BiMgO3 in R-3, #148, (10-10) in-plane biaxial strain of +1% | r²SCAN | E_strained − E_unstrained: 2.037 meV atom⁻¹ | average in-plane stress (tensile positive): 2.402 GPa
w-boron nitride in P63mc, #186, uniaxial [11-20] strain of -1.2% | r²SCAN | E_strained − E_unstrained: 2.731 meV atom⁻¹ | uniaxial stress (+ tensile, − compressive): -11.86 GPa
3R-indium monoselenide, (0001) in-plane biaxial strain of -1.2% | r2SCAN+D3(BJ) | E_strained − E_unstrained: 2.386 meV atom⁻¹ | average in-plane stress (tensile positive): -1.073 GPa
F4O2Rb2Te in I4/m, #87, -2.4% strain along [001], no Poisson relaxation | SevenNet-l3i5 (machine-learned potential) | E_strained − E_unstrained: 0.799 meV atom⁻¹ | uniaxial stress (+ tensile, − compressive): -0.506 GPa
AgHgMg2Zn2 in C2/m, #12, (001) in-plane biaxial strain of +0.75% | BEEF-vdW (remark: doubtful) | E_strained − E_unstrained: 0.769 meV atom⁻¹
Au2Nb3 in I4/mmm, #139, (001) in-plane biaxial strain of +2.4% | MACE-MPA-0 (machine-learned potential) | E_strained − E_unstrained: 16.71 meV atom⁻¹ | average in-plane stress (tensile positive): 5.982 GPa
hexagonal chromium disilicide, (0001) in-plane biaxial strain of -1.5% | r²SCAN | E_strained − E_unstrained: 8.003 meV atom⁻¹ | average in-plane stress (tensile positive): -7.633 GPa
CdZn2In2O6 in R3m, -1.5% biaxial strain in the (11-20) plane | r²SCAN | E_strained − E_unstrained: 3.233 meV atom⁻¹ | average in-plane stress (tensile positive): -2.536 GPa
GeMgO8P2 in C2/m, #12, +2% strain along [001], no Poisson relaxation | r2SCAN-L | E_strained − E_unstrained: 1.221 meV atom⁻¹ | uniaxial stress (+ tensile, − compressive): 2.495 GPa
Br3Cl2In2Tl3 in Cm, #8, +2.4% biaxial strain in (001), no Poisson relaxation | LDA | E_strained − E_unstrained: 6.613 meV atom⁻¹ | average in-plane stress (tensile positive): 1.298 GPa
magnesium aluminate spinel, +2.4% strain along [111], no Poisson relaxation | rigid-ion Morse (force field) | E_strained − E_unstrained: 6.131 meV atom⁻¹ | uniaxial stress (+ tensile, − compressive): 8.606 GPa
AlN3Sc2 in I4/mmm, #139, uniaxial [001] strain of +1.5% | PET-MAD-S 1.6 (machine-learned potential) | E_strained − E_unstrained: 2.378 meV atom⁻¹ | uniaxial stress (+ tensile, − compressive): 4.727 GPa